DFT results

At the LDA level, the perovskite polymorph of BaZrO3 ((001) film at +2% biaxial strain, space group Fmmm) (remark: not checked against measurements; its symmetry isn't settled) shows an elastic strain energy relative to the stress-free state of 58.4 meV per formula unit and an average in-plane stress (tensile positive) of 6.6 GPa.
At the PBEsol level, Al-substituted rutile TiO2 (8-f.u. supercell, 2 Al_Ti, 1 oxygen vacancy) (lowest arrangement found, (100) film at -2% biaxial strain, space group P1) (remark: not checked against measurements) shows an elastic strain energy relative to the stress-free state of 21.7 meV per formula unit and an average in-plane stress (tensile positive) of -5.7 GPa.
According to LDA, the perovskite polymorph of BaSnO3 ((111) film at -2% biaxial strain, space group C2/c) (remark: not checked against measurements; its symmetry isn't settled) has an elastic strain energy relative to the stress-free state of 57.1 meV per formula unit and an average in-plane stress (tensile positive) of -6.9 GPa.
At the r2SCAN+rVV10 level, rock-salt MgO with 1 Be for Mg in 16 formula units ((111) film clamped to the lattice of TiN, space group Cm) (remark: not checked against measurements) shows an elastic strain energy relative to the stress-free state of 6.0 meV per formula unit, an average in-plane stress (tensile positive) of 4.4 GPa and an in-plane biaxial strain (tensile positive) of 1.18 %.
According to PBEsol, perovskite KTaO3 ((001) film at +2% biaxial strain, space group Amm2) (remark: not checked against measurements) has an elastic strain energy relative to the stress-free state of 52.8 meV per formula unit and an average in-plane stress (tensile positive) of 5.5 GPa.
At the PBEsol level, TiO2 in the anatase structure with Ti-site substitution of 1 Zr per 8 f.u. ((001) film at +2% biaxial strain, space group P2) (remark: not checked against measurements) shows an elastic strain energy relative to the stress-free state of 22.4 meV per formula unit and an average in-plane stress (tensile positive) of 4.9 GPa.
At the r2SCAN+rVV10 level, Al-substituted rutile TiO2 (8-f.u. supercell, 2 Al_Ti, 1 oxygen vacancy) (lowest arrangement found, (101) film clamped to the lattice of SnO2, space group P1) (remark: not checked against measurements) shows an elastic strain energy relative to the stress-free state of 152.3 meV per formula unit, an average in-plane stress (tensile positive) of 12.9 GPa, an ε_in-plane imposed through the basal lattice constant (tensile strain positive) of 4.71 % and an in-plane misfit strain from the c lattice constant (tensile positive) of 8.37 %.
At the LDA level, TiO2 in its anatase form ((001) film at -2% biaxial strain, space group I41/amd) (remark: not checked against measurements) shows an elastic strain energy relative to the stress-free state of 24.1 meV per formula unit and an average in-plane stress (tensile positive) of -5.7 GPa.
At the LDA level, TiO2:Al,F (rutile, 1 Al_Ti + 1 F_O in 8 f.u.) (lowest arrangement found, (110) film clamped to the lattice of RuO2, space group Cm) (remark: not checked against measurements) shows an elastic strain energy relative to the stress-free state of 94.0 meV per formula unit, an average in-plane stress (tensile positive) of 6.4 GPa, an ε_in-plane imposed through the basal lattice constant (tensile strain positive) of -2.36 % and an in-plane misfit strain from the c lattice constant (tensile positive) of 5.59 %.
At the PBEsol level, rutile-structured TiO2 ((111) film strained 25% of the way to the lattice of RuO2, space group Imma) (remark: not checked against measurements) shows an elastic strain energy relative to the stress-free state of 1.6 meV per formula unit, an average in-plane stress (tensile positive) of -1.1 GPa, an ε_in-plane imposed through the basal lattice constant (tensile strain positive) of -0.69 % and an in-plane misfit strain from the c lattice constant (tensile positive) of 1.31 %.
At the r2SCAN+rVV10 level, NaCl-type MgO with 2 Be substituted for Mg per 16 formula units (one quasi-random cell, (001) film at -1% biaxial strain, space group P1) (remark: not checked against measurements) shows an elastic strain energy relative to the stress-free state of 3.4 meV per formula unit and an average in-plane stress (tensile positive) of -3.0 GPa.
At the r2SCAN+rVV10 level, rutile TiO2 with 1 Si for Ti in 8 formula units ((110) film clamped to the lattice of MoO2, space group Cm) (remark: not checked against measurements; for one orientation of the dopants) shows an elastic strain energy relative to the stress-free state of 130.6 meV per formula unit, an average in-plane stress (tensile positive) of -6.1 GPa, an ε_in-plane imposed through the basal lattice constant (tensile strain positive) of 6.80 % and an in-plane misfit strain from the c lattice constant (tensile positive) of -4.81 %.